First-principles data

NbVO4(110) slab (#109), film thickness 9.4 Å
functional: PBEsol
surface energy σ: 1.0 J m⁻²

L10 NiFe (P4/mmm), (110) surface, 8.7 Å film
functional: PBEsol
surface energy σ: 2.8 J m⁻²

AlGaP2(11-20) slab (#156), film thickness 7.8 Å
functional: PBE
surface energy σ: 0.7 J m⁻²

TiNbSi4(010) slab (#38), film thickness 5.3 Å
functional: MACE-MPA-0 (machine-learned potential)
surface energy σ: 2.1 J m⁻²

tetragonal lanthanum dicarbide(110) slab (#139), film thickness 8.3 Å
functional: optB88-vdW
remark: doubtful: it includes the strain energy of another functional's geometry
surface energy σ: 0.9 J m⁻²

nickel monosilicide(001) slab (#59), film thickness 9.4 Å
functional: MACE-MPA-0 (machine-learned potential)
remark: doubtful
surface energy σ: 2.0 J m⁻²

TaMo(100) slab (#65), film thickness 6.5 Å
functional: PET-OMAD-S (machine-learned potential)
surface energy σ: 3.4 J m⁻²

HfZr2S6(10-10) slab (#164), film thickness 8.1 Å
functional: rVV10
remark: doubtful: it includes the strain energy of another functional's geometry
surface energy σ: 0.3 J m⁻²

brannerite cadmium metavanadate(010) slab, film thickness 5.3 Å
functional: PBEsol
surface energy σ: 0.7 J m⁻²

WC-type molybdenum phosphide(11-20) slab, film thickness 9.6 Å
functional: PBEsol
surface energy σ: 2.7 J m⁻²

half-Heusler ScPdSb(110) slab, film thickness 11.1 Å
functional: SevenNet-0 (machine-learned potential)
surface energy σ: 0.9 J m⁻²

lanthanum monoxide(110) slab (#225), film thickness 5.4 Å
functional: PBE+D3
remark: doubtful: it includes the strain energy of another functional's geometry
surface energy σ: 1.6 J m⁻²

FeMoSi2(100) slab (#4), film thickness 13.9 Å
functional: PET-OMat-S (machine-learned potential)
surface energy σ: 2.6 J m⁻²

MgCdZn2S4(11-20) slab (#160), film thickness 9.8 Å
functional: PET-OMAD-S (machine-learned potential)
surface energy σ: 0.4 J m⁻²

ScNbC2 (R-3m), (11-20) surface, 9.6 Å film
functional: PBEsol
remark: doubtful: it includes the strain energy of another functional's geometry
surface energy σ: 3.1 J m⁻²

Mg2SSe(11-20) slab (#156), film thickness 12.5 Å
functional: PBE
surface energy σ: 0.4 J m⁻²

rock-salt hafnium mononitride(001) slab, film thickness 11.2 Å
functional: PBEsol
surface energy σ: 1.7 J m⁻²

TaNbN2 (Imm2), (100) surface, 5.9 Å film
functional: WC
remark: doubtful: it includes the strain energy of another functional's geometry
surface energy σ: 3.4 J m⁻²

Fe2Ni(10-10) slab (#164), film thickness 7.0 Å
functional: PBE
surface energy σ: 2.1 J m⁻²

C14 YOs2 (P63/mmc), (10-10) surface, 4.5 Å film
functional: MACE-MPA-0 (machine-learned potential)
surface energy σ: 1.9 J m⁻²

PtPdTe4(010) slab (#14), film thickness 6.8 Å
functional: PET-MAD-S 1.6+D3(BJ) (machine-learned potential)
surface energy σ: 0.4 J m⁻²

rock-salt zirconium mononitride(001) slab, film thickness 13.8 Å
functional: r2SCAN
remark: doubtful: it includes the strain energy of another functional's geometry
surface energy σ: 1.6 J m⁻²

NaSnP(11-20) slab (#186), film thickness 3.8 Å
functional: PBE
remark: doubtful: it includes the strain energy of another functional's geometry
surface energy σ: 0.5 J m⁻²

CoNiSi4 (R-3m), (11-20) surface, 3.8 Å film
functional: LDA
remark: doubtful: it includes the strain energy of another functional's geometry
surface energy σ: 1.8 J m⁻²

Au4Ag (Immm), (001) surface, 14.7 Å film
functional: PBE+D3(BJ)
remark: doubtful: it includes the strain energy of another functional's geometry
surface energy σ: 1.5 J m⁻²

MnFeAl2(110) slab (#123), film thickness 8.1 Å
functional: PBEsol
surface energy σ: 2.2 J m⁻²

FePt2Ni(110) slab (#123), film thickness 3.8 Å
functional: PBE
surface energy σ: 2.0 J m⁻²

Co2Al3(100) slab (#12), film thickness 11.1 Å
functional: r2SCAN
remark: doubtful: it includes the strain energy of another functional's geometry
surface energy σ: 1.4 J m⁻²

MgZnTe2 (P3m1), (11-20) surface, 8.9 Å film
functional: PBE
surface energy σ: 0.2 J m⁻²

Sr3CrN3 (P63/m), (0001) surface, 10.5 Å film
functional: PBEsol
remark: doubtful: it includes the strain energy of another functional's geometry
surface energy σ: 0.7 J m⁻²

In3Ga2P4As(11-20) slab (#160), film thickness 4.1 Å
functional: PBE
surface energy σ: 0.4 J m⁻²

PbCdSSe(11-20) slab (#156), film thickness 8.1 Å
functional: rVV10
remark: doubtful: it includes the strain energy of another functional's geometry
surface energy σ: 0.5 J m⁻²